First-principles data

At the RS-DDH level, the B_{C} defect in NiC₄N₆ (nickel(II) dicyanamide) [P4₂/mnm] (1 in 16) (remark: doubtful) shows a computed largest energy gap near the Fermi level of 3.091 eV.